Ag4SF in P-1; r2SCAN; energy offset between the first and second valence bands 1.07 eV
TiTaMnCo in F-43m; r2SCAN; titanium 3d density of states at the Fermi energy per eV per titanium atom 0.49; tantalum 5d density of states at the Fermi energy per eV per tantalum atom 0.46; manganese 3d density of states at the Fermi energy per eV per manganese atom 0.38; cobalt 3d density of states at the Fermi energy per eV per cobalt atom 0.30
NaCaP3O9 in P-1; r2SCAN; effective hole mass at 21 degrees from the direction perpendicular to the a–c plane 3.6 m0; hole mass m_h at 8 degrees from [101] 7.5 m0; hole mass m_h at 22 degrees from [10−1] 13 m0
RbAuNpS3 in Cmcm; HSE06; calculated band gap 1.93 eV
Tl3VCl6 in P21/c; r2SCAN+U+rVV10; effective mass m_n* for electrons 24° away from [101] 3.5 m0; electron mass parallel to the b-axis 5.7 m0; effective mass m_n* for electrons 10° away from [10−1] 33 m0
MgNb2O6 in P21/c; r2SCAN; ratio of bulk to shear moduli (K/G) 1.75; longitudinal sound velocity v_L 6.56 km/s; transverse speed of sound 3.74 km/s; mean sound speed 4.16 km/s; Debye temperature 541 K; κ_L,min 1.5 W/(m K)
Ca2Cu2Zn15 in R-3m; r2SCAN; formation energy from the elements -0.19 eV atom⁻¹
MgPd2In in Cmcm; r2SCAN; first-neighbor distance r(Mg–Pd) 2.74 angstrom; first-neighbor distance r(Pd–In) 2.76 angstrom